{"formula": "Si2ZrGeO8", "sg": "No. 121", "xc": "MACE-MPA-0 (machine-learned potential)", "second-order elastic constant C11 [GPa]": 323.6, "second-order elastic constant C12 [GPa]": 167.6, "second-order elastic constant C13 [GPa]": 97.02, "second-order elastic constant C33 [GPa]": 57.75, "second-order elastic constant C44 [GPa]": 7.83}
{"formula": "PbCo2Fe", "sg": "No. 225", "xc": "HISS", "remark": "doubtful: the run may have ended in a false, metastable or unconverged electronic or spin state", "second-order elastic constant C11 [GPa]": -12.02, "second-order elastic constant C12 [GPa]": -43.05, "second-order elastic constant C44 [GPa]": 57.35}
{"formula": "RuCrTi2N4", "sg": "No. 156", "xc": "SevenNet-0 (machine-learned potential)", "second-order elastic constant C11 [GPa]": 265.2, "second-order elastic constant C12 [GPa]": 274.5, "second-order elastic constant C13 [GPa]": 118.6, "second-order elastic constant C33 [GPa]": 461.3, "second-order elastic constant C44 [GPa]": -549.9}
{"formula": "Ag4SrSb4", "sg": "No. 87", "xc": "PET-OMAD-S (machine-learned potential)", "second-order elastic constant C11 [GPa]": 55.57, "second-order elastic constant C12 [GPa]": 31.62, "second-order elastic constant C13 [GPa]": 32.31, "second-order elastic constant C33 [GPa]": 91.70, "second-order elastic constant C44 [GPa]": -6.19}
{"formula": "Au2Cu2AgCo3", "sg": "No. 160", "xc": "EAM (force field)", "second-order elastic constant C11 [GPa]": 219.9, "second-order elastic constant C12 [GPa]": 113.4, "second-order elastic constant C13 [GPa]": 84.99, "second-order elastic constant C33 [GPa]": 223.2, "second-order elastic constant C44 [GPa]": 23.22}
{"formula": "alpha-carbon monoxide", "xc": "PBEsol+D3", "second-order elastic constant C11 [GPa]": -4.03, "second-order elastic constant C12 [GPa]": 7.05, "second-order elastic constant C44 [GPa]": 1.70, "experimental value": "C11 = 2.41 GPa (α, 61 K, ultrasonic), C12 = 1.44 GPa (α, 61 K, ultrasonic)"}
{"formula": "YLaGeN2O2", "sg": "No. 156", "xc": "SevenNet-0 (machine-learned potential)", "second-order elastic constant C11 [GPa]": 128.0, "second-order elastic constant C12 [GPa]": 71.30, "second-order elastic constant C13 [GPa]": 66.81, "second-order elastic constant C33 [GPa]": 194.8, "second-order elastic constant C44 [GPa]": -13.08}
{"formula": "OsCaF6", "sg": "No. 166", "xc": "SevenNet-0 (machine-learned potential)", "remark": "doubtful: the cell is unstable against strain in DFT", "second-order elastic constant C11 [GPa]": -604.0, "second-order elastic constant C12 [GPa]": 753.2, "second-order elastic constant C13 [GPa]": 34.71, "second-order elastic constant C33 [GPa]": 66.21, "second-order elastic constant C44 [GPa]": -295.8}
{"formula": "Ti3Fe", "sg": "P63/mmc", "xc": "GGA-PBEsol", "remark": "doubtful: the cell is unstable against strain in DFT", "second-order elastic constant C11 [GPa]": -59.30, "second-order elastic constant C12 [GPa]": 333.7, "second-order elastic constant C13 [GPa]": 132.5, "second-order elastic constant C33 [GPa]": 193.7, "second-order elastic constant C44 [GPa]": -182.4}
{"formula": "NpBi", "sg": "Fm-3m", "xc": "r²SCAN", "remark": "doubtful: the cell is unstable against strain in DFT", "second-order elastic constant C11 [GPa]": 64.93, "second-order elastic constant C12 [GPa]": -5.17, "second-order elastic constant C44 [GPa]": -40.72}
{"formula": "Ni3RuSiGe", "sg": "No. 187", "xc": "PET-OMat-S (machine-learned potential)", "second-order elastic constant C11 [GPa]": 133.5, "second-order elastic constant C12 [GPa]": 363.8, "second-order elastic constant C13 [GPa]": 115.6, "second-order elastic constant C33 [GPa]": 291.1, "second-order elastic constant C44 [GPa]": 3.10}
{"formula": "NiSr2O3Br", "sg": "No. 129", "xc": "PET-OMat-S (machine-learned potential)", "second-order elastic constant C11 [GPa]": 105.4, "second-order elastic constant C12 [GPa]": 29.13, "second-order elastic constant C13 [GPa]": -0.65, "second-order elastic constant C33 [GPa]": -3.11, "second-order elastic constant C44 [GPa]": -24.95}
{"formula": "InFeLa2", "sg": "No. 123", "xc": "PET-OMat-S (machine-learned potential)", "remark": "doubtful: it relaxed to a cell whose proportions differ from the given one's by over 8%", "second-order elastic constant C11 [GPa]": 65.13, "second-order elastic constant C12 [GPa]": 23.71, "second-order elastic constant C13 [GPa]": 26.59, "second-order elastic constant C33 [GPa]": 56.70, "second-order elastic constant C44 [GPa]": -13.13}
{"formula": "CaSc2FeO6", "sg": "R-3", "xc": "PET-OMat-S (machine-learned potential)", "second-order elastic constant C11 [GPa]": 234.6, "second-order elastic constant C12 [GPa]": 93.21, "second-order elastic constant C13 [GPa]": 34.35, "second-order elastic constant C33 [GPa]": 200.5, "second-order elastic constant C44 [GPa]": -47.44}
{"formula": "PdSc5Si4", "sg": "No. 123", "xc": "r²SCAN", "remark": "doubtful: the cell is unstable against strain in DFT", "second-order elastic constant C11 [GPa]": 67.37, "second-order elastic constant C12 [GPa]": 164.4, "second-order elastic constant C13 [GPa]": 61.93, "second-order elastic constant C33 [GPa]": 138.9, "second-order elastic constant C44 [GPa]": -36.20}
{"formula": "GaNiIrFe", "sg": "No. 216", "xc": "GGA-PBEsol", "remark": "doubtful: the cell is unstable against strain in DFT", "second-order elastic constant C11 [GPa]": 192.0, "second-order elastic constant C12 [GPa]": 233.3, "second-order elastic constant C44 [GPa]": 108.3}
{"formula": "Al3Ga2PdHg3", "sg": "No. 189", "xc": "HSE06", "second-order elastic constant C11 [GPa]": 82.93, "second-order elastic constant C12 [GPa]": 72.50, "second-order elastic constant C13 [GPa]": 62.31, "second-order elastic constant C33 [GPa]": 71.18, "second-order elastic constant C44 [GPa]": -5.08}
{"formula": "AlNaSe2", "sg": "No. 122", "xc": "PET-OMat-S+D3(BJ) (machine-learned potential)", "remark": "doubtful: it relaxed to a cell whose proportions differ from the given one's by over 8%", "second-order elastic constant C11 [GPa]": 71.93, "second-order elastic constant C12 [GPa]": 25.83, "second-order elastic constant C13 [GPa]": 26.28, "second-order elastic constant C33 [GPa]": 23.35, "second-order elastic constant C44 [GPa]": 18.24}
{"formula": "SnMg3Se4", "sg": "No. 121", "xc": "PET-OMat-S (machine-learned potential)", "second-order elastic constant C11 [GPa]": 52.97, "second-order elastic constant C12 [GPa]": 35.56, "second-order elastic constant C13 [GPa]": 35.19, "second-order elastic constant C33 [GPa]": 47.93, "second-order elastic constant C44 [GPa]": 8.33}
{"formula": "La2TiZnTa2O2", "sg": "P-4m2", "xc": "SevenNet-l3i5 (machine-learned potential)", "remark": "doubtful: the cell is unstable against strain in DFT", "second-order elastic constant C11 [GPa]": 27.80, "second-order elastic constant C12 [GPa]": 41.19, "second-order elastic constant C13 [GPa]": 19.85, "second-order elastic constant C33 [GPa]": 90.07, "second-order elastic constant C44 [GPa]": 23.27}
{"formula": "CsClF2", "sg": "No. 166", "xc": "PET-MAD-S 1.6 (machine-learned potential)", "second-order elastic constant C11 [GPa]": 23.99, "second-order elastic constant C12 [GPa]": 14.81, "second-order elastic constant C13 [GPa]": 10.86, "second-order elastic constant C33 [GPa]": 9.00, "second-order elastic constant C44 [GPa]": -2.87}
{"formula": "ZnCd", "sg": "No. 221", "xc": "PBEsol+D3(BJ)", "remark": "doubtful: the cell is unstable against strain in DFT", "second-order elastic constant C11 [GPa]": 51.38, "second-order elastic constant C12 [GPa]": 95.36, "second-order elastic constant C44 [GPa]": 1.87}
{"formula": "Y3C2", "sg": "No. 166", "xc": "MACE-MPA-0 (machine-learned potential)", "second-order elastic constant C11 [GPa]": 149.7, "second-order elastic constant C12 [GPa]": 52.89, "second-order elastic constant C13 [GPa]": 12.24, "second-order elastic constant C33 [GPa]": 124.0, "second-order elastic constant C44 [GPa]": -1.10}
{"formula": "GaDyH4F2", "sg": "No. 139", "xc": "SevenNet-0 (machine-learned potential)", "second-order elastic constant C11 [GPa]": 36.21, "second-order elastic constant C12 [GPa]": 28.53, "second-order elastic constant C13 [GPa]": -5.06, "second-order elastic constant C33 [GPa]": 128.1, "second-order elastic constant C44 [GPa]": -50.81}
{"formula": "SnZnNa2Cl6", "sg": "No. 146", "case": "lattice fixed to that of Na2CdSnCl6", "xc": "GGA-PBEsol", "second-order elastic constant C11 [GPa]": 34.35, "second-order elastic constant C12 [GPa]": 18.28, "second-order elastic constant C13 [GPa]": 13.42, "second-order elastic constant C33 [GPa]": 27.82, "second-order elastic constant C44 [GPa]": 2.79}
{"formula": "Mn2NbHf", "sg": "No. 123", "xc": "SevenNet-0 (machine-learned potential)", "second-order elastic constant C11 [GPa]": 298.5, "second-order elastic constant C12 [GPa]": 150.0, "second-order elastic constant C13 [GPa]": 136.6, "second-order elastic constant C33 [GPa]": 291.1, "second-order elastic constant C44 [GPa]": 0.67}
{"formula": "PbPo (lead polonide)", "sg": "No. 216", "xc": "HSE06", "remark": "doubtful: the cell is unstable against strain in DFT", "second-order elastic constant C11 [GPa]": 26.88, "second-order elastic constant C12 [GPa]": 23.70, "second-order elastic constant C44 [GPa]": -6.31}
{"formula": "NiPt2Ru5", "sg": "No. 166", "xc": "MACE-MPA-0 (machine-learned potential)", "second-order elastic constant C11 [GPa]": 368.2, "second-order elastic constant C12 [GPa]": 264.8, "second-order elastic constant C13 [GPa]": 126.0, "second-order elastic constant C33 [GPa]": 472.0, "second-order elastic constant C44 [GPa]": -46.98}
{"formula": "CoMoTa", "sg": "No. 156", "xc": "EAM (force field)", "second-order elastic constant C11 [GPa]": 212.3, "second-order elastic constant C12 [GPa]": 115.9, "second-order elastic constant C13 [GPa]": 76.50, "second-order elastic constant C33 [GPa]": 246.7, "second-order elastic constant C44 [GPa]": -9.74}
{"formula": "Li2Se (lithium selenide)", "sg": "No. 224", "xc": "r²SCAN", "remark": "doubtful: the cell is unstable against strain in DFT", "second-order elastic constant C11 [GPa]": 17.46, "second-order elastic constant C12 [GPa]": 21.37, "second-order elastic constant C44 [GPa]": 5.58}
{"formula": "Mn3V", "sg": "No. 221", "xc": "MACE-MPA-0 (machine-learned potential)", "second-order elastic constant C11 [GPa]": 96.74, "second-order elastic constant C12 [GPa]": 140.1, "second-order elastic constant C44 [GPa]": 84.92}
{"formula": "HgSn4S5", "sg": "No. 166", "xc": "MACE-MPA-0 (machine-learned potential)", "second-order elastic constant C11 [GPa]": 44.39, "second-order elastic constant C12 [GPa]": 84.67, "second-order elastic constant C13 [GPa]": 51.81, "second-order elastic constant C33 [GPa]": 74.49, "second-order elastic constant C44 [GPa]": -65.91}